DFT results

gaseous SiH2(iBu)⁻, singlet, anion of: dihydrido(isobutyl)silicon | ωB97X-D3(BJ) | zero-point energy EZP 3.697 eV
an N dangling bond (backed by three Ga) near the interface of Al2O3 on GaN(0001), 1.3 Å into the GaN from interface 2, the N face, (000-1), of GaN against Al2O3 | TASK (remark: one site in one model; shallow levels aren't counted) | thermodynamically stable charge state for EF at the GaN valence band maximum 0.00 e | thermodynamically stable charge state at EF = E_CBM in GaN -1 e
free-standing WSi2N4 monolayer with Nb at the W site | DFT-HSE06 | thermodynamically stable charge state with the Fermi level at mid-gap -1 e | highest thermodynamically stable charge state 0.00 e | most negative thermodynamically stable charge -1 e
FeB-type HfSi (Pnma), axes b < c < a | r²SCAN + Boltzmann transport with electron-phonon scattering (remark: this method missed its lab check) | ρph along the a axis at 295 K 18.4 micro-ohm cm | b-axis phonon-limited resistivity at 295 K 16.9 micro-ohm cm | ρc(295 K), phonon-limited 18.3 micro-ohm cm | phonon-limited resistivity 3/Tr(σ) at 295 K 17.8 micro-ohm cm | electron mean free path λ at 295 K, from the ρλ product and the phonon-limited resistivity 17.8 nm
otherwise H-covered Si(110), band of the bend of SiH bonded to three Si (4 modes per cell) at the reacting site after the step Cl* + H* → HCl(g) (at two bonded surface atoms (Ge-Cl and Ge-H)), 1.3 nm² cell | r²SCAN+rVV10 (remark: not checked against measurements; this method's intensities are noisy on Si and Ge, and weak ones by twofold or more; the product may have lower forms) | infrared band strength per cell for out-of-plane polarisation 1.7 km/mol
initially unpassivated tungsten (110) surface with chlorine adsorbed to an areal density of 7.1 atoms/nm², simulation cell with a 0.85 nm² cross-section parallel to the surface | r²SCAN+rVV10 | number of cleaved back bonds in the supercell 0.0
rutile TiO2 with 2 Er_Ti and 1 V_O per 12-f.u. cell, minimum-energy configuration among those sampled, fully optimized, Pm symmetry, axes as in undistorted rutile, ordered a ≤ b | PBEsol on r²SCAN+rVV10 geometries (remark: this method missed its lab check; the rutile cell can't hold a distortion that may lower it; its symmetry isn't settled) | clamped-ion permittivity ε∞,a 5.86 | clamped-ion permittivity along the b axis 5.86 | high-frequency dielectric constant along c 6.50
hydrolytic cleavage of the Ge-Ge bond of GeH(OH)2-GeH3 in liquid water (cluster model for Ge), 3 additional explicit water molecules, pure water, direct pathway without an adduct | ωB97M-V/C-PCM//B3LYP-D4 (remark: this method missed its lab check; the change with temperature is unreliable; ωB97M-V's barriers for Ge and SiGe are far above those from measured etch rates) | base-10 logarithm of the per-bond Eyring rate (s⁻¹) in neat water at 80 °C -10.7 | base-10 logarithm of the per-bond Eyring rate (s⁻¹) in neat water at 160 °C -7.9
a C vacancy near the interface of SiO2 on 4H-SiC(1-100), 5.6 Å into the 4H-SiC from interface 1, at a site bonded to 4 Si, Fermi level at the VBM of 4H-SiC, against graphite | DFT-r2SCAN (remark: one site in one model; not converged with the cell's size; an unsure charge correction; not checked against measurements) | formation energy (q = -2) 8.51 eV | formation energy (q = -3) 10.55 eV | formation energy (q = -4) 12.82 eV
interstitial O at the asymmetric 52.2° grain boundary (3 -4 0)/(2 -11 10) (Σ75) in CsCl-type NiAl, site ranked 100 of 141 from the most stable by a learned potential, 0.81 solute atoms per nm² | DFT-r2SCAN (remark: not checked against measurements; may depend on the cell's size) | E(segregated) − E(most stable site in bulk NiAl) -0.34 eV
m-ZrO2, substitutional C impurity at the O site neighboring an O vacancy, net charge 0, at one O lattice position having 3 Zr atoms 2.05 to 2.16 Å away and another having 4 Zr atoms 2.15 to 2.27 Å away | DFT-r2SCAN (remark: such values missed their lab check) | ΔEB(O 1s) w.r.t. perfect bulk (initial-state approx., 1 atom, 2.7 Å from defect center) -0.18 eV | ΔEB(O 1s) w.r.t. perfect bulk (initial-state approx., 1 atom, 2.8 Å from defect center) -0.06 eV | initial-state O 1s BE shift vs. pristine bulk (one atom at 2.9 Å from the defect center, lower-valued of 2 distinct environments there) -0.14 eV | O 1s BE(defective) − BE(pristine), initial state only, 2-atom mean for the higher-valued of 2 kinds of site at 2.9 Å from the defect centre 0.17 eV | initial-state O 1s BE shift vs. pristine bulk (one atom at 3.1 Å from the defect center, lower-valued of 2 distinct environments there) -0.08 eV | initial-state ΔEB(O 1s) w.r.t. perfect crystal (one atom at r = 3.1 Å from defect center, higher-valued of 2 site types at this r) 0.07 eV
amorphous TiO2 with 4.1 OH per nm², tetrakis(dimethylamido)titanium adsorbed on a full inhibitor layer of (dimethylamino)trimethylsilane (bound by SiMe3(NMe2) + H* → SiC3H9* + C2H7N; 3.4 per nm²), less one molecule per cell,, 1.46 nm² cell | transition-state theory on optB88-vdW//r²SCAN+rVV10 (remark: not checked against measurements; one patch of a glass that a learned potential made; with estimated vibrations) | Arrhenius activation energy for molecular desorption (250 °C) 0.97 eV | common logarithm of k_des in s⁻¹ for the molecularly adsorbed species leaving intact at 150 °C 7.3 | common logarithm of k_des in s⁻¹ for the molecularly adsorbed species leaving intact at 250 °C 9.5 | common logarithm of k_des in s⁻¹ for the molecularly adsorbed species leaving intact at 350 °C 11.0